Task: estimate the RPBE on rescaled rev-vdW-DF2 geometries result for the atomic S adsorbate on the Cu(100) slab (1.7 × 10¹⁴ S atoms/cm², lowest-energy position) (remark: the same calculation in rev-vdW-DF2 missed its lab check on pure metals).
Answer: ΔE_ads for H₂S(g) + * → S* + H₂(g) (negative if exothermic) -1.36 eV

Task: estimate the r2SCAN-D4/SMD//B3LYP-D4 result for the wet-etch step in which aqueous HF₂⁻ breaks the Ti-O bond of the TiO₂ cluster model Ti(OH)₃-OTi(OH)₃ (6 additional explicit H₂O, etchant at 1 mol L⁻¹, path starting with binding of the new group at the metal center) (remark: this method missed its lab check; a lower path may exist; the metal has fewer neighbors than in many solids, so may react far more easily than its film; the metal may hold too few waters; ωB97M-V's barriers on metals are below measured ones; forms with a further bridge, which can be much lower, were left out).
Answer: ΔG‡(25 °C, largest rise from reactants or any earlier minimum) 37.4 kJ mol⁻¹ and per-bond log10 TST rate (rate in s⁻¹) for 1 M etchant at T = 25 °C 6.2

Q: What does HSE give for a C atom (bonded to 1 H at 1.08 Å and 2 C at 1.27 to 1.52 Å; 1.1 Å from the defect's centre; 0.3 Å into the 4H-SiC from the interface at the Si face (0001) of 4H-SiC) at a regular C-C bond with added O (charge +2; 0.9 Å into the 4H-SiC from the interface at the Si face (0001) of 4H-SiC) in a stack of 4H-SiC/SiO₂ heterostructure formed on the polar faces (model no. 4) (remark: one small model of the interface; atoms move off their sites; the passivant doesn't stay bonded at the defect; a bond of the stack has broken; the named bond stays whole, and another breaks)?
A: The carbon partial atomic charge (IAO scheme, ground state) is -0.21 e.

Q: What does PW6B95-D3(BJ)//ωB97X-D3(BJ) give for an intermediate of the gas-phase ligand exchange Pt(CH3)2(cod) + GeH4 → PtH(CH3)(cod) + GeH3CH3 (singlet, whose only reacting bonds are the old Pt-C and the new Pt-H; cod: 1,5-cyclooctadiene) (remark: not checked against measurements)?
A: The enthalpy relative to the separated reactants at 298 K is 20.7 kJ mol⁻¹.

Q: What does HSE06 on r2SCAN geometries give for BAs (F-43m) with 6.25% of the B atoms replaced by Ge (2.3×10²¹ cm⁻³) (without spin-orbit coupling, periodic arrangement of neutral dopant atoms, undoped bulk r2SCAN cell dimensions) (remark: this method missed its lab check)?
A: The calculated ΔE_g on doping (host-like band edges) is -0.206 eV.

Q: What does r2SCAN+rVV10 on rev-vdW-DF2 geometries give for an ordered monolayer of the carboxylic acid C7H5F9O2 (R-COOH → RCOO* + H*, R = 1H,1H,2H,2H-perfluorohexyl, H* on a surface anion) on bare monoclinic WO3(001) (1.84 molecules per nm², 1 per cell) (remark: not checked against measurements; protons moved, so the layer isn't quite the equation's product)?
A: The average reaction energy per adsorbate (uncoated surface and gas as reference, negative = favourable) is -1.88 eV.

Task: estimate the r²SCAN result for Zr diffusion via vacancies in WC (tungsten monocarbide) (P6̄m2, hexagonal) (W-site substitutional–vacancy pair, vacancy also on the W site) (remark: not checked against measurements; may not be converged with the cell's size).
Answer: solute–vacancy binding energy (positive = attractive) 0.71 eV

Task: estimate the r2SCAN with HSE06 band edges result for a Cr interstitial defect (Crᵢ) in YAG (yttrium aluminum garnet) (remark: a lower state may be missing; less sure for a partly filled d or f shell; a charge may not be stable; an unsure finite-size correction; the carriers may be the host's own; the host's gap may be too narrow).
Answer: charge-state transition level (5+/4+) referenced to the VBM 0.22 eV and charge-state transition level (5+/4+) under the CBM 6.03 eV

Q: What does HISS give for a Ga vacancy paired with N incorporated on the O sublattice (V(Ga)–N(O)) in β-gallia (C2/m, monoclinic) (mean bond lengths 1.84 Å to the 4 O neighbours of the Ga site and 1.87 Å to the 3 Ga neighbours of the O site, net magnetization 0 μB at charge +2 and 1 μB at charge +1) (remark: one charge is never the lowest (negative U); the same atoms are lower as another defect; it has rearranged away from the named sites; from an extrapolated curve; such barriers missed their lab check, and real ones can be far lower)?
A: The classical activation energy for electron capture at charge +2, from the CC diagram is 0.03 eV.

Task: estimate the PBE0-D3(BJ)/SMD//B3LYP-D4 result for the solution-phase reaction HF + Hf(OH)(OSiH₃)₃ → SiH₃(OH) + HfF(OH)(OSiH₃)₂ (solvent: water) (purely implicit solvation in pure water, undissociated molecules at 1 M) (remark: checked against only a few measurements; the continuum hydrates HF too weakly).
Answer: reaction Gibbs energy Δ_rG at 25 °C -33.9 kJ mol⁻¹

Task: estimate the HSE06 on r2SCAN+rVV10 geometries result for monoclinic (P21/c) ZrO2 with Zn on 3.12% of the cation sites and W on 3.12% of the cation sites (stress-free, one quasi-random Zr30ZnWO64 cell) (remark: not checked against measurements).
Answer: calculated bandgap (counting any defect levels) 3.82 eV

Q: What does r2SCAN+rVV10 give for the reaction Zr* + TMEDA(g) → Zr(TMEDA)* (TMEDA = tetramethylethylenediamine) at a top Zr atom (originally bonded to 6 F; already out on the surface, 6.4 Å from its lattice site) on fluorinated monoclinic ZrO2(-111), with 18.0 F per nm² (in a rebuilt form of the surface, 1.33 nm² cell) (remark: not checked against measurements; the surface has many rebuilt forms, and lower ones may exist; the surface is metastable, as it has a lower form)?
A: The ΔE of ligand uptake is -2.77 eV.

Task: estimate the HSE06 + one-dimensional multiphonon theory result for Ta incorporated on the Hf sublattice paired with Ba incorporated on the Hf sublattice (Ta(Hf)–Ba(Hf)) in monoclinic hafnium dioxide (P2₁/c, monoclinic) (net spin moment: 0 μB for charge -1, 1 μB for charge -2) (remark: such values missed their lab check badly, and real capture can be far faster).
Answer: direct multiphonon electron capture cross-section at 300 K, charge state -1 2.5e-16 cm², direct multiphonon electron capture cross-section at 150 K, charge state -1 7.1e-17 cm², direct multiphonon electron capture cross-section at 450 K, charge state -1 4.1e-16 cm², direct multiphonon electron capture coefficient at 300 K for the defect in charge state -1 2.4e-09 cm³/s and thermal activation energy of σ_n near 300 K, electron capture at q = -1 0.04 eV

Q: What does transition-state theory on PBEsol with r2SCAN+rVV10's prefactor give for a single bismuth atom on the (100) face of tantalum (remark: the same calculation in r2SCAN+rVV10 missed its lab check on barriers)?
A: The jump rate per path along the easiest diffusion direction at 25 °C is 2.3e-17 s⁻¹, the jump rate per path along the easiest diffusion direction at 100 °C is 1.7e-11 s⁻¹, the jump rate per path along the easiest diffusion direction at 250 °C is 7.9e-05 s⁻¹ and the jump rate per path along the easiest diffusion direction at 400 °C is 0.40 s⁻¹.

Q: What does PBEsol on r2SCAN geometries give for platinum in place of an titanium atom in amorphous Ti₃₅Al₁₅N₅₀ (avg. over sites) (remark: not checked against measurements; a learned potential made the glass)?
A: The formation energy of the substitutional atom, bulk Pt and Ti references is 3.31 eV.

Q: What does r2SCAN on HSE06 geometries give for Zn incorporated on the Al sublattice paired with Ge incorporated on the Al sublattice (Zn(Al)–Ge(Al)) in corundum (aluminium oxide) (charge +1, spin 1/2, about C1 symmetry, nucleus: O with 3 Al at 1.87 to 1.94 Å and 1 Zn at 2.08 Å, 2.58 Å from the atom with the most spin)?
A: The e²qQ/h for ¹⁷O is -3.18 MHz and the site spin magnetisation (Voronoi-cell integration) is 0.181 electrons.

Task: estimate the PBEsol on r2SCAN+rVV10 geometries result for an isolated slab with 6 metal-atom layers built from bulk P21/c Hf₀.₅Zr₀.₅O₂ in the (001) orientation (alternate Hf and Zr planes, 2×1 cell, no passivation, 2 Ga for Hf and 1 V_O per 53 Å² of cell area, dopants just beneath the outermost cation layer of the face with the lower vacuum level before doping) (remark: the same calculation in r2SCAN+rVV10 missed its lab check; includes a lasting rearrangement of the host; the doped film is only metastable with the dopants in the middle).
Answer: ΔE_seg(Ga) relative to the middle of the film, < 0 if favorable -0.289 eV per Ga

Task: estimate the PBEsol on r2SCAN+rVV10 geometries result for Ti-site co-substituted BaTiO₃ perovskite (1 Mg + 1 W, 8-f.u. cell) (minimum-energy configuration among those sampled, fully optimized, Cm symmetry, a ≤ b ≤ c in pseudocubic notation) (remark: this method missed its lab check).
Answer: optical dielectric constant ε_opt (E ∥ a) 5.69, ion-clamped dielectric constant along b 5.69 and high-frequency relative permittivity parallel to the c axis 5.59

Task: estimate the r²SCAN result for an In atom (bonded to 5 O; 3.57 Å from the defect) at interstitial H (charge -1; as a hydroxyl; nearest metals Zn at 2.4 Å, Zn at 2.5 Å, In at 2.7 Å, In at 2.8 Å and In at 3.0 Å) in amorphous In-Zn oxide (In:Zn = 2:1) (remark: not checked against measurements; a learned potential made the glass; metals trap two of the electrons, and in HSE06 such forms are almost never as stable as charge +1; includes a lasting rearrangement of the glass; without the cell's charged background, about 0.2 eV higher per unit of positive charge; with the core hole its sign may differ).
Answer: initial-state ΔBE(In 1s) vs. the In mean in the defect-free film 0.42 eV and In 1s BE shift (initial state only, same atom, defective minus pristine) 0.41 eV

Q: What does r²SCAN give for an Re atom dissolved interstitially in amorphous Ru₄₆W₂₈N₂₆ (optimized from starting points in the largest free-volume pockets, avg. over sites) (remark: not checked against measurements; a learned potential made the glass; an estimate, as the glass settled further at some sites)?
A: The solution energy relative to bulk Re is 0.91 eV.

Q: What does LAK on r2SCAN geometries give for an O atom (bonded to 2 Ga and 1 Zn; 4.00 Å from the defect) at an O vacancy holding two H (charge +2; as one H on metal and a hydroxyl; the missing O was bonded to 2 Ga and 1 Zn; nearest metals Ga at 1.8 Å, Zn at 2.2 Å, Ga at 2.9 Å, Zn at 3.1 Å and Ga at 3.2 Å) in amorphous Ga-Zn oxide (Ga:Zn = 1:1) (remark: such values missed their lab check; a learned potential made the glass)?
A: The electric quadrupole coupling constant C_Q of the O-17 nucleus is 4.36 MHz.

Q: What does r2SCAN+rVV10//rev-vdW-DF2 give for MoBr₄ adsorbed on Mo(110) with an H precoverage of 10.7 nm⁻² (1.12 nm² surface supercell) (remark: the same calculation in rev-vdW-DF2 missed its lab check on clean surfaces; it may split as it lands; an adsorbed state may be short-lived)?
A: The adsorption energy difference from the bare surface (positive if weaker) is 1.47 eV.

Q: What does RPBE//rev-vdW-DF2 give for the reaction Al(CH3CH(CH2)CH3)3* → Al(CH3CH(CH2)CH3)2* + CH3CH(CH2)CH3* on Al-terminated θ-CuAl2(001) precovered with 1.6 Me-amd per nm² (1.83 nm² cell, Me-amd: N,N'-dimethylacetamidinate)?
A: The transition-state energy relative to the gas-phase reactant is 1.30 eV.

Task: estimate the r²SCAN result for BeTe (beryllium telluride) (F4̄3m, cubic) (tensile axis ∥ [111], all other σ_ij = 0).
Answer: minimum Be–Te distance at maximum stress among atoms that are neighbors in the unstrained crystal 2.46 Å and d_max(Be–Te) at peak stress over pairs that are neighbors at zero strain 2.77 Å